Formula & Symmetry & Case & Theory & Remark & Result & experiment \\
\hline
(101)-oriented CoRhTa₄ surface & P4/mcc, no. 124 & 5.8 Å film & HSE06 & doubtful: it includes the strain energy of another functional's geometry & E_surf 2.86 J/m² & - \\
(001)-oriented Rb₂SnSrTe₄ surface & I-42m, no. 121 & 19.9 Å film & BLYP & doubtful: it includes the strain energy of another functional's geometry & E_surf 0.31 J/m² & - \\
FeCoAl2 & P4/mmm & Hg substituting for Al, under +2.25% of biaxial strain in the (001) plane, 25% Hg & r2SCAN & doubtful: it relaxed to a cell whose proportions differ from the given one's by over 8% & mean density of states in a window of roughly ±0.4 eV centred on EF 0.547 states/eV per atom; degree of spin polarisation around EF -36.25 %; net spin magnetization integrated over the cell 6.642 Bohr magnetons; largest local magnetic moment (spin contribution) 2.821 Bohr magnetons & - \\
BiNi₂Sc₅ & I4/mcm, no. 140 & neutral vacancy on the nickel sublattice (VNi), 32-atom cell, from the pure elements & HSE06 & doubtful: it includes the strain energy of another functional's geometry & formation energy 1.76 eV & - \\
(110)-oriented Ni₅Sc₄Sr surface & P4/mmm, no. 123 & 4.5 Å film & r2SCAN+rVV10 & - & electron work function 2.94 eV & - \\
K2BeGeCl6 & R3 & - & PBEsol & - & lattice parameter a 7.010 Å; calculated density 2.104 g cm⁻³; mean nearest-neighbour distance 2.339 Å; average distance between K and its 6 nearest neighbours 3.149 Å & - \\
(110)-oriented ordered Hg₀.₅Zn₀.₅O surface & I-42d, no. 122 & 3.5 Å film & r2SCAN & - & VBM depth below vacuum 6.36 eV & - \\
IrNaS₂ & P-3m1, no. 164 & neutral vacancy on the sodium sublattice (VNa), 36-atom cell, from the pure elements & LDA & doubtful: it includes the strain energy of another functional's geometry & formation energy 2.00 eV & - \\
CaMgScIn & F-43m & Zr substituting for Sc, 1 in 8 & PET-OMat-S (machine-learned potential) & - & substitutional energy 0.71 eV & - \\
HfPtTe₆Zr & P3m1, no. 156 & neutral vacancy on the tellurium sublattice (VTe) (site 5 of 6), 36-atom cell & MS-PBEl & - & mean density of states in a window of roughly ±0.4 eV centred on EF 0.318 states/eV per atom & - \\
NSc₃Si & - & slab cut parallel to the (100) plane, about 9 Å thick (on the ordered crystal's own axes), with Lu for the outermost Sc & r2SCAN & - & theoretical VBM–CBM gap 0.00 eV & - \\
Al₄As₂GaInP₄ & Cm, no. 8 & - & MACE-MPA-0 (machine-learned potential) & - & K0 85 GPa & - \\
Ag₂KO₄V & I-42m, no. 121 & neutral vanadium-on-silver antisite defect, 32-atom cell & DD-RSH-CAM & doubtful & theoretical widest gap in the density of states around EF 1.014 eV & - \\
BaCaSb & P4/nmm & (101) surface, 12.9 Å film & HSE12s & - & electron work function 3.16 eV & - \\
(10-10)-oriented Ni3Sn-type Pt₃U surface & - & 9.8 Å film & HISS & - & theoretical VBM–CBM gap 0.00 eV & bulk Pt3U (P63/mmc): band gap 0 eV (a metal, no gap) \\
(11-20)-oriented AlLaSi₂ surface & P-3m1, no. 164 & 8.3 Å film & rev-vdW-DF2 & doubtful: it includes the strain energy of another functional's geometry & E_surf 1.08 J/m² & - \\
(100)-oriented B₂CoIrSr surface & I-4m2, no. 119 & 3.7 Å film & r2SCAN+rVV10 & - & E_surf 2.11 J/m² & - \\
(101)-oriented Nb₅VW₄ surface & P4/mmm, no. 123 & 6.3 Å film & HSE06 & - & theoretical VBM–CBM gap 0.00 eV & - \\
Ba₂Ga₃Si & P-6m2, no. 187 & antimony dopant on a silicon site (SbSi), 1 in 4 & r2SCAN & - & lattice parameter a 4.363 Å; lattice parameter c 10.38 Å; average distance from the dopant site to its 3 nearest neighbors 2.775 Å; ΔV_atom/V_atom 2.387 % & - \\
AsCd₂Ge₂P₃ & C2, no. 5 & - & r2SCAN & - & photon energy at which the absorption coefficient reaches 10 μm⁻¹ 1.935 eV; R(589 nm) 42.70 %; n(589 nm) 4.472; extinction coefficient at 589 nm 1.131; n(193 nm) 1.495; extinction coefficient at 193 nm 2.424 & - \\
CdMg₃Te₆Zn₂ & P1, no. 1 & - & HSE06 & - & lattice parameter a 4.497 Å; b 9.027 Å; lattice parameter c 10.10 Å & - \\
AgCuGeTe₄Zn & I-4, no. 82 & - & r2SCAN+SOC & - & mean density of states in a window of roughly ±0.4 eV centred on EF 0.132 states/eV per atom & - \\
Ba₃P₄Zn₂ & C2/m, no. 12 & indium dopant on a zinc site (InZn), 1 in 8 & HSE06 & doubtful & net spin magnetization integrated over the cell 0.000 Bohr magnetons; largest local magnetic moment (spin contribution) 0.000 Bohr magnetons & - \\
Ir₃S₈ & R-3, no. 148 & arsenic dopant on a sulfur site (AsS) (3-fold site), 1 in 24 & HSE06 & doubtful: the cell isn't fully relaxed & mean density of states in a window of roughly ±0.4 eV centred on EF 0.059 states/eV per atom & - \\